InN (space group P63mc) doped with 2.0×10²¹ cm⁻³ Se (6.25% of the N sublattice) (neutral dopants arranged periodically, fixed undoped r2SCAN cell, without spin-orbit interaction) was studied in HSE06 on r2SCAN geometries (remark: this method missed its lab check), where its calculated change in the band gap on doping (between the host-like band edges) equals -0.128 eV.
beryllium-doped InAlP<sub>2</sub> (P-4m2) containing 6.8×10²⁰ cm⁻³ of substitutional Be_In (6.25% of that sublattice) (chemically ordered alloy, periodic neutral impurities, r2SCAN lattice of the undoped host, spin-orbit coupling neglected) was studied in LAK on r2SCAN geometries (remark: the same calculation in HSE06 missed its lab check), where its calculated change in the band gap on doping (between the host-like band edges) equals 0.012 eV.
Within TASK on r2SCAN geometries, GaSb (space group F-43m) doped with 2.7×10²⁰ cm⁻³ Sn occupying 1.56% of the Ga sublattice (non-SOC calculation, ordered array of charge-neutral dopants, undoped r2SCAN+rVV10 cell parameters) (remark: the same calculation in HSE06 missed its lab check) is found to have a calculated change in the band gap on doping (between the host-like band edges) of -0.043 eV.
Within r2SCAN, SnO2 (P42/mnm) with As on 2.08% of the Sn sites (5.7×10²⁰ cm⁻³) (periodic array of neutral dopants, at the undoped r2SCAN lattice, no spin-orbit coupling) (remark: the same calculation in HSE06 missed its lab check) is found to have a calculated change in the band gap on doping (between the host-like band edges) of -0.178 eV.
Within LAK on r2SCAN geometries, AlP (space group F-43m) doped with 7.6×10²⁰ cm⁻³ Be occupying 3.12% of the Al sublattice (neutral dopants arranged periodically, fixed undoped r2SCAN cell, without spin-orbit interaction) (remark: the same calculation in HSE06 missed its lab check) is found to have a calculated change in the band gap on doping (between the host-like band edges) of -0.022 eV.
Within LAK on r2SCAN geometries, ZnO (P63mc) with Ce on 2.78% of the Zn sites (1.2×10²¹ cm⁻³) (periodic array of neutral dopants, at the undoped r2SCAN lattice, site symmetry m, no spin-orbit coupling) (remark: the same calculation in HSE06 missed its lab check; another form is close in energy, and other methods may prefer it) is found to have a calculated change in the band gap on doping (between the host-like band edges) of 0.066 eV.
InP (F-43m) with Cl on 3.12% of the P sites (6.1×10²⁰ cm⁻³) (periodic array of neutral dopants, at the undoped r2SCAN+rVV10 lattice, site symmetry m, no spin-orbit coupling) was studied in LAK on r2SCAN geometries (remark: not checked against measurements; the host is distorted throughout the cell; other states lie between the host-like edges), where its calculated change in the band gap on doping (between the host-like band edges) equals 0.077 eV.
Within r2SCAN, Zn<sub>2</sub>SnO<sub>4</sub> (P<sub>4122</sub>) containing 7.7×10²⁰ cm⁻³ substitutional W on Zn sites (3.12% site fraction) (neutral dopant in a periodic supercell, site coordinated by 6 O, undoped r2SCAN lattice parameters, site symmetry 2, without SOC) (remark: the same calculation in HSE06 missed its lab check) is found to have a calculated change in the band gap on doping (between the host-like band edges) of -0.013 eV.